Computed values

r²SCAN+D3(BJ) run on GaB7N8 (Imm2) finished: cell volume per atom = 9.7 A^3/atom